First-principles data

Ti₂HfCN₂ (P3m1) was studied in PET-MAD-S 1.6 (machine-learned potential), where its Voigt–Reuss–Hill shear modulus equals 167.4 GPa, its VRH Young's modulus equals 408.9 GPa, its elastic stiffness c11 equals 462.0 GPa, its elastic stiffness c12 equals 136.2 GPa, its elastic stiffness c13 equals 145.7 GPa and its elastic stiffness c33 equals 423.8 GPa.

rutile VO2 (P42/mnm) (under +2.4% of biaxial strain in the (001) plane) was studied in LDA (VWN), where its mean density of states in a window of roughly ±0.4 eV centred on E_F equals 0.652 states/eV per atom, its spin polarisation in the vicinity of the Fermi level equals 48.64 % and its largest single-site spin moment (m_max) equals 0.752 μ_B.

Within DFT-PBEsol, ordered W₀.₂₅Mo₀.₇₅SSe (P3m1) is found to have a calculated largest gap near E_F of 0.432 eV and a calculated energy gap between occupied and unoccupied states of 0.432 eV.

an Ir₂Ni(0001) slab (P3̄m1) (6.4 Å thin film) was studied in DFT-PBE, where its E_surf equals 2.01 J/m2.

Within DFT (r2SCAN), the (110) surface of HfZr2N3 (I4/mmm) (6.8 Å film) is found to have a work function φ of 2.00 eV.

The (101) surface of CoNiSi4 (P4/mmm) (12.4 Å film) was studied in DFT-PBE, where its average nearest-neighbour interatomic distance equals 2.305 Å, its separation of the film's two opposite outermost atomic planes equals 10.70 Å and its shortest nearest-neighbor distance equals 2.275 Å.

Within PET-MAD-S 1.6 (machine-learned potential), the (11-20) surface of HfSiC2 (P63mc) (6.6 Å film) is found to have an E_surf of 1.56 J/m2.

Within DFT (LDA), a Ca₂Au₂Pb(100) slab (P4/mbm) (4.0 Å thin film) is found to have a work function φ of 3.60 eV.